Simulation summary

1. Cu11V6O26 in P-1: Boltzmann equation in r²SCAN+U (remark: without scattering by spins) ratio of the best direction's lattice thermal conductivity to the worst's at 300 K by the Boltzmann equation in r2SCAN+U 1.71, lattice thermal conductivity in its worst direction at 300 K by the Boltzmann equation in r2SCAN+U 1.42 W/(m K), mean lattice thermal conductivity at 300 K by the Boltzmann equation in r2SCAN+U 1.94 W/(m K), mean lattice thermal conductivity in r2SCAN+U at 300 K in grains of 50 nm 1.5 W/(m K)
2. orthorhombic Li2VF4 in #74: Boltzmann equation in r²SCAN+U (remark: without scattering by spins) ratio of the best direction's lattice thermal conductivity to the worst's at 300 K by the Boltzmann equation in r2SCAN+U 1.53, lattice thermal conductivity in its worst direction at 300 K by the Boltzmann equation in r2SCAN+U 4.66 W/(m K), mean lattice thermal conductivity in r2SCAN+U at 300 K 5.71 W/(m K)
3. orthorhombic RaCr2O6 in #63: Boltzmann equation in r²SCAN+U (remark: without scattering by spins) ratio of the best direction's lattice thermal conductivity to the worst's at 300 K by the Boltzmann equation in r2SCAN+U 3.85, lattice thermal conductivity in its worst direction at 300 K by the Boltzmann equation in r2SCAN+U 1.20 W/(m K), mean lattice thermal conductivity in r2SCAN+U at 300 K 2.44 W/(m K)
4. trigonal Zn4CoO5 in #156: Boltzmann equation in r²SCAN+U (remark: without scattering by spins) ratio of the best direction's lattice thermal conductivity to the worst's at 300 K by the Boltzmann equation in r2SCAN+U 1.14, lattice thermal conductivity in its worst direction at 300 K by the Boltzmann equation in r2SCAN+U 36.33 W/(m K), mean lattice thermal conductivity at 300 K by the Boltzmann equation in r2SCAN+U 39.66 W/(m K)
5. tetragonal MgFe3Cr8O16 in #115: Boltzmann equation in r²SCAN+U (remark: without scattering by spins) ratio of the best direction's lattice thermal conductivity to the worst's at 300 K by the Boltzmann equation in r2SCAN+U 1.05, lattice thermal conductivity in its worst direction at 300 K by the Boltzmann equation in r2SCAN+U 17.74 W/(m K), mean lattice thermal conductivity in r2SCAN+U at 300 K 18.3 W/(m K)
6. trigonal manganese dioxide in #162: Boltzmann equation in r²SCAN+U (remark: without scattering by spins) ratio of the best direction's lattice thermal conductivity to the worst's at 300 K by the Boltzmann equation in r2SCAN+U 1.01, lattice thermal conductivity in its worst direction at 300 K by the Boltzmann equation in r2SCAN+U 37.54 W/(m K), mean lattice thermal conductivity at 300 K by the Boltzmann equation in r2SCAN+U 37.75 W/(m K), mean lattice thermal conductivity in r2SCAN+U at 300 K in grains of 20 nm 9.84 W/(m K) [observed: MnO2 (phase not stated): thermal conductivity 7.234 W/(m K) (298 K)]
7. huntite-type lanthanum iron borate: Boltzmann equation in r²SCAN+U (remark: without scattering by spins) ratio of the best direction's lattice thermal conductivity to the worst's at 300 K by the Boltzmann equation in r2SCAN+U 1.01, lattice thermal conductivity in its worst direction at 300 K by the Boltzmann equation in r2SCAN+U 4.06 W/(m K), mean lattice thermal conductivity in r2SCAN+U at 300 K 4.09 W/(m K)
8. orthorhombic BiMnGaO5 in #55: Boltzmann equation in r²SCAN+U (remark: without scattering by spins) ratio of the best direction's lattice thermal conductivity to the worst's at 300 K by the Boltzmann equation in r2SCAN+U 1.18, lattice thermal conductivity in its worst direction at 300 K by the Boltzmann equation in r2SCAN+U 3.86 W/(m K), mean lattice thermal conductivity in r2SCAN+U at 300 K 4.16 W/(m K)
9. monoclinic cobalt metaphosphate in #15: Boltzmann equation in r²SCAN+U (remark: without scattering by spins) ratio of the best direction's lattice thermal conductivity to the worst's at 300 K by the Boltzmann equation in r2SCAN+U 1.37, lattice thermal conductivity in r2SCAN+U at 300 K in the worst direction 1.36 W/(m K), mean lattice thermal conductivity at 300 K by the Boltzmann equation in r2SCAN+U 1.58 W/(m K)
10. triclinic Cu2Ta2O7 in #2: Boltzmann equation in r²SCAN+U (remark: without scattering by spins) ratio of the best direction's lattice thermal conductivity to the worst's at 300 K by the Boltzmann equation in r2SCAN+U 2.05, lattice thermal conductivity in its worst direction at 300 K by the Boltzmann equation in r2SCAN+U 1.46 W/(m K), mean lattice thermal conductivity at 300 K by the Boltzmann equation in r2SCAN+U 2.11 W/(m K), mean lattice thermal conductivity in r2SCAN+U at 300 K in grains of 50 nm 1.6 W/(m K)
11. orthorhombic Sr3Cu2O5 in #71: Boltzmann equation in r²SCAN+U (remark: without scattering by spins) ratio of the best direction's lattice thermal conductivity to the worst's at 300 K by the Boltzmann equation in r2SCAN+U 1.51, lattice thermal conductivity in its worst direction at 300 K by the Boltzmann equation in r2SCAN+U 6.19 W/(m K), mean lattice thermal conductivity in r2SCAN+U at 300 K 7.40 W/(m K)
12. CaNiSi2O6 in C2/c: Boltzmann equation in r²SCAN+U (remark: without scattering by spins) ratio of the best direction's lattice thermal conductivity to the worst's at 300 K by the Boltzmann equation in r2SCAN+U 1.76, lattice thermal conductivity in its worst direction at 300 K by the Boltzmann equation in r2SCAN+U 5.97 W/(m K), mean lattice thermal conductivity in r2SCAN+U at 300 K 7.80 W/(m K)
13. Ag2CuFeO4 in P2/m: Boltzmann equation in r²SCAN+U (remark: without scattering by spins) ratio of the best direction's lattice thermal conductivity to the worst's at 300 K by the Boltzmann equation in r2SCAN+U 1.83, lattice thermal conductivity in its worst direction at 300 K by the Boltzmann equation in r2SCAN+U 17.05 W/(m K), mean lattice thermal conductivity in r2SCAN+U at 300 K 21.88 W/(m K)
14. rhombohedral Ni2MnTi3(PO4)6 in #146: Boltzmann equation in r²SCAN+U (remark: without scattering by spins) ratio of the best direction's lattice thermal conductivity to the worst's at 300 K by the Boltzmann equation in r2SCAN+U 1.10, lattice thermal conductivity in its worst direction at 300 K by the Boltzmann equation in r2SCAN+U 2.22 W/(m K), mean lattice thermal conductivity in r2SCAN+U at 300 K 2.37 W/(m K)
15. LuTiO3 perovskite: Boltzmann equation in r²SCAN+U (remark: without scattering by spins) ratio of the best direction's lattice thermal conductivity to the worst's at 300 K by the Boltzmann equation in r2SCAN+U 1.23, lattice thermal conductivity in its worst direction at 300 K by the Boltzmann equation in r2SCAN+U 4.06 W/(m K), mean lattice thermal conductivity at 300 K by the Boltzmann equation in r2SCAN+U 4.48 W/(m K), mean lattice thermal conductivity in r2SCAN+U at 300 K in grains of 50 nm 2.8 W/(m K)
16. orthorhombic BaCr2O4 in #59: Boltzmann equation in r²SCAN+U (remark: without scattering by spins) ratio of the best direction's lattice thermal conductivity to the worst's at 300 K by the Boltzmann equation in r2SCAN+U 2.56, lattice thermal conductivity in its worst direction at 300 K by the Boltzmann equation in r2SCAN+U 7.79 W/(m K), mean lattice thermal conductivity in r2SCAN+U at 300 K 15.4 W/(m K)
17. monoclinic cobalt dioxide in #12: Boltzmann equation in r²SCAN+U (remark: without scattering by spins) ratio of the best direction's lattice thermal conductivity to the worst's at 300 K by the Boltzmann equation in r2SCAN+U 4.48, lattice thermal conductivity in its worst direction at 300 K by the Boltzmann equation in r2SCAN+U 26.13 W/(m K), mean lattice thermal conductivity at 300 K by the Boltzmann equation in r2SCAN+U 58.44 W/(m K)
18. orthorhombic LiFeF3 in #36: Boltzmann equation in r²SCAN+U (remark: without scattering by spins) ratio of the best direction's lattice thermal conductivity to the worst's at 300 K by the Boltzmann equation in r2SCAN+U 2.42, lattice thermal conductivity in its worst direction at 300 K by the Boltzmann equation in r2SCAN+U 3.05 W/(m K), mean lattice thermal conductivity in r2SCAN+U at 300 K 4.92 W/(m K)
19. Mg2FeO4 in Cmmm: Boltzmann equation in r²SCAN+U (remark: without scattering by spins) ratio of the best direction's lattice thermal conductivity to the worst's at 300 K by the Boltzmann equation in r2SCAN+U 2.74, lattice thermal conductivity in its worst direction at 300 K by the Boltzmann equation in r2SCAN+U 14.63 W/(m K), mean lattice thermal conductivity in r2SCAN+U at 300 K 23.7 W/(m K)
20. BaCuCdF7 in P21/c: Boltzmann equation in r²SCAN+U (remark: without scattering by spins) ratio of the best direction's lattice thermal conductivity to the worst's at 300 K by the Boltzmann equation in r2SCAN+U 1.14, lattice thermal conductivity in its worst direction at 300 K by the Boltzmann equation in r2SCAN+U 1.02 W/(m K), mean lattice thermal conductivity in r2SCAN+U at 300 K 1.09 W/(m K)
21. tetragonal LiNiNbO4 in #95: Boltzmann equation in r²SCAN+U (remark: without scattering by spins) ratio of the best direction's lattice thermal conductivity to the worst's at 300 K by the Boltzmann equation in r2SCAN+U 1.05, lattice thermal conductivity in its worst direction at 300 K by the Boltzmann equation in r2SCAN+U 4.84 W/(m K), mean lattice thermal conductivity in r2SCAN+U at 300 K 4.92 W/(m K)
22. trigonal Mg2VO3 in #164: Boltzmann equation in r²SCAN+U (remark: without scattering by spins) ratio of the best direction's lattice thermal conductivity to the worst's at 300 K by the Boltzmann equation in r2SCAN+U 1.36, lattice thermal conductivity in its worst direction at 300 K by the Boltzmann equation in r2SCAN+U 24.99 W/(m K), mean lattice thermal conductivity in r2SCAN+U at 300 K 31.06 W/(m K)
23. monoclinic MoO(PO4) in #9: Boltzmann equation in r²SCAN+U (remark: without scattering by spins) ratio of the best direction's lattice thermal conductivity to the worst's at 300 K by the Boltzmann equation in r2SCAN+U 2.21, lattice thermal conductivity in its worst direction at 300 K by the Boltzmann equation in r2SCAN+U 3.30 W/(m K), mean lattice thermal conductivity at 300 K by the Boltzmann equation in r2SCAN+U 5.11 W/(m K)